monoclinic MgSn2Br6 [C2/m] | rev-vdW-DF2 | theoretical smallest direct gap 2.763 eV
orthorhombic C2H4S2 [Pna21], +0.75% shear strain between [010] and [100] | r2SCAN-L (remark: doubtful: the cell may not be fully relaxed) | theoretical smallest direct gap 2.223 eV